- monoclinic Cr2VSe4 in C2/m: r²SCAN paramagnetic Curie temperature θ_p 122 K
- triclinic C8H16Mn3N6O16 in P-1: r2SCAN+U+rVV10 paramagnetic Curie temperature θ_p -6.7 K
- monoclinic Ca2NiTa2O8 in C2/c: r2SCAN+U paramagnetic Curie temperature θ_p 8.0 K
- tetragonal Ba2CrSnO6 in I4/mmm: r2SCAN+U paramagnetic Curie temperature θ_p -16 K
- orthorhombic Ba3FeO5 in Fmmm: r²SCAN paramagnetic Curie temperature θ_p -8.3 K
- monoclinic SrAg2NiF6 in P2_1/c: r2SCAN+U paramagnetic Curie temperature θ_p -0.28 K
- spinel Co2SiO4: r2SCAN+U paramagnetic Curie temperature θ_p 68 K [experiment: Co2SiO4 (orthorhombic, Pnma): Curie-Weiss temperature -65 K]
- trigonal KTlNiCl6 in P-31c: r2SCAN+U+rVV10 paramagnetic Curie temperature θ_p -0.84 K